{"formula": "O vacancy plus N close to the interface between amorphous HfO2 and a MoS2 monolayer", "case": "1.1 Å into the a-HfO2 from interface 1", "xc": "HSE06+D3(BJ)", "remark": "one site in one model; shallow levels aren't counted; the defect moves or rebonds away from this site; a stable charge may be missing; a more oxidized form may be more stable", "stable defect charge at EF = EV of 1L-MoS2 [e]": 3, "energetically favored charge state for a Fermi energy at the bottom of the conduction band of single-layer MoS2 [e]": -1}